Computed values

Sr$_{2}$MnNpO$_{6}$ (P2$_{1}$/c) by r²SCAN+U => electron DOS mass m$_{de}$ 5.7 m_e, effective density of states for electrons at T = 300 K 3.4e+20 cm^-3, gap to the next-higher conduction band in the same spin channel 0.00 eV, energy separation to the opposite-spin conduction band minimum 0.20 eV, hole effective mass 2.0 m_e, hole density-of-states effective mass 1.6 m_e
Sr$_{5}$Sn$_{2}$As$_{6}$ (Pbam) by r²SCAN+rVV10 => Sn 5s electron count per atom (filled states) 1.3, VBM-referenced center of mass of the occupied Sn 5s partial DOS -8.11 eV, Sn 5p electron count per atom (filled states) 2.4, As 4s electron count per atom (filled states) 1.7, VBM-referenced center of mass of the occupied As 4s partial DOS -10.09 eV, As 4p electron count per atom (filled states) 4.4
BaSnS$_{2}$ (P2$_{1}$/m) by r²SCAN + spin-orbit coupling => r2SCAN band gap with spin-orbit coupling 1.02 eV [expt.: BaSnS2 (monoclinic, P21/c): band gap = 2.4 eV]
CoInF$_{6}$ (P$\bar{1}$) by r²SCAN+U => energy offset ΔE to the next same-spin valence band 0.06 eV